- the reaction Si3H8* → SiH3SiH2SiH2* + H* on Si-terminated C54-TiSi2(111) precovered with 4.4 CH3CH(CH3)O per nm², 1.36 nm² cell: harmonic transition-state theory on RPBE//rev-vdW-DF2 (remark: the surface itself rearranges; the layer rearranges into a lower form than its reference; an adsorbed state may be short-lived; it may split as it lands; the layer has a lower arrangement that the search missed; the saddle has no imaginary mode on a rigid slab; counts from the reactant's rearranged layer; the top may be too high, as its layer is in a higher form than the reactant's; the search may have missed a lower arrangement of the layer; the barrier may be too low, as DFT didn't follow the whole path; the reactant is unbound in this method, so this means little) lg(k_fwd/s⁻¹) at 200 °C -25.9, lg(k_fwd/s⁻¹) at 300 °C -19.9, lg(k_fwd/s⁻¹) at 400 °C -15.6
- the reaction Cu(P(CH3)3)(acac)* + H* → Cu(P(CH3)3)* + Hacac* on Al-terminated θ-CuAl2(001) precovered with 16.4 H per nm², 1.83 nm² cell, Hacac: acetylacetone (enol), acac: acetylacetonate: harmonic transition-state theory on rev-vdW-DF2 (remark: this method missed its lab check on clean surfaces' barriers; the surface itself rearranges; a bond is so stretched that an adsorbate may be little more than its pieces; the layer rearranges into a higher form than its reference, and a lower one may exist; an adsorbed state may be short-lived; it may split as it lands; the barrier may be far too high, as the path may not begin at the reactant's lowest pose; may include a further rebuilding of the surface; only an estimate, as no saddle converged; may be too fast, as any rise to the separated fragments isn't counted) log10 of the forward rate constant in s⁻¹ at 200 °C, per site at unit coverages -7.1, log10 of the forward rate constant in s⁻¹ at 300 °C, per site at unit coverages -3.4, log10 of the forward rate constant in s⁻¹ at 400 °C, per site at unit coverages -0.9
- dissociation of adsorbed CH3OH into adsorbed CH2OH and H on the Ru(0001) surface precovered with 1.9 MeCp ligands per nm², 1.59 nm² surface supercell: harmonic transition-state theory on rev-vdW-DF2 (remark: this method missed its lab check on clean surfaces' barriers) lg(k_fwd/s⁻¹) at 200 °C 6.7, lg(k_fwd/s⁻¹) at 300 °C 7.6, lg(k_fwd/s⁻¹) at 400 °C 8.2, 300 °C reverse rate constant per site at unit coverages, log10(k/s⁻¹) 4.4
- dissociation of adsorbed CH3CH2OH into adsorbed CH2CH2OH and H on the Ir(111) surface precovered with 1.9 MeCp ligands per nm², 1.61 nm² surface supercell: harmonic transition-state theory on RPBE//rev-vdW-DF2 (remark: the reactant is unbound in this method, so this means little) lg(k_fwd/s⁻¹) at 200 °C 0.4, lg(k_fwd/s⁻¹) at 300 °C 2.4, lg(k_fwd/s⁻¹) at 400 °C 3.8
- reaction I2* → 2 I* on Al-terminated D023-ZrAl3(110): harmonic transition-state theory on RPBE//rev-vdW-DF2 (remark: no saddle was found on the path) lg(k_fwd/s⁻¹) at 200 °C 12.9, lg(k_fwd/s⁻¹) at 300 °C 13.0, lg(k_fwd/s⁻¹) at 400 °C 13.1, 300 °C reverse rate constant per site at unit coverages, log10(k/s⁻¹) -7.0, log10 γ at 300 °C, γ = reaction probability per gas-surface collision 0.0
- the reaction Ni(tmeda)* → Ni* + tmeda* on Al-terminated Ni2Al3(10-11), tmeda: tetramethylethylenediamine: harmonic transition-state theory on r2SCAN+rVV10//rev-vdW-DF2 (remark: the same calculation in rev-vdW-DF2 missed its lab check on barriers; the surface itself rearranges) lg(k_fwd/s⁻¹) at 200 °C -3.3, lg(k_fwd/s⁻¹) at 300 °C -0.6, lg(k_fwd/s⁻¹) at 400 °C 1.4, 300 °C reverse rate constant per site at unit coverages, log10(k/s⁻¹) 3.7
- reaction Rh(acac)(cod)* → Rh(cod)* + acac* on Rh(111) precovered with 10.2 Si per nm², 1.57 nm² cell, acac: acetylacetonate, cod: 1,5-cyclooctadiene: harmonic transition-state theory on optB88-vdW//rev-vdW-DF2 (remark: the same calculation in rev-vdW-DF2 missed its lab check on clean surfaces' barriers; a bond is so stretched that an adsorbate may be little more than its pieces; an adsorbed state may be short-lived; only an estimate, as no saddle converged; may be too fast, as any rise to the separated fragments isn't counted) lg(k_fwd/s⁻¹) at 200 °C 9.6, lg(k_fwd/s⁻¹) at 300 °C 10.1, lg(k_fwd/s⁻¹) at 400 °C 10.5
- reaction HfBr4* + SiI3* → HfBr3* + SiBrI3* on Si-terminated HfSi(210) (axes b < c < a): harmonic transition-state theory on optB88-vdW//rev-vdW-DF2 (remark: the same calculation in rev-vdW-DF2 missed its lab check on barriers; an adsorbate has partly split; close to its periodic image, so may depend on the cell's size; only an estimate, as no saddle converged; a reactant or product has no intact minimum) log10 of the forward rate constant in s⁻¹ at 200 °C, per site at unit coverages 6.6, log10 of the forward rate constant in s⁻¹ at 300 °C, per site at unit coverages 7.6, log10 of the forward rate constant in s⁻¹ at 400 °C, per site at unit coverages 8.4